DFT results

IrSi (Pnma, No. 62), Re_Si; optB86b-vdW on r2SCAN geometries (remark: not checked against measurements); heat of solution of rhenium (references: bulk Re and bulk Si) 2.96 eV